Calculated properties

| crystal | functional | d<sub>min</sub> (film–substrate) [angstrom] | interface dipole [eV] |
|---|---|---|---|
| I4/mcm Hf2Ge(211) on C2/m AlNbO4(001) | r²SCAN+rVV10 | 2.06 | 0.57 |
| monoclinic Bi<sub>2</sub>Se<sub>3</sub>O<sub>10</sub>(11-1) covered by cubic titanium nitride (100) | r²SCAN+rVV10 | 2.05 | -1.05 |